First-principles data

## LiNbO2 (space group P63/mmc), element: Nb
r2SCAN, with a core hole results
average Nb 3d5/2 binding energy (core-hole method): 204.59 eV
site-to-site spread in Nb 3d5/2 binding energy (max − min): 0.00 eV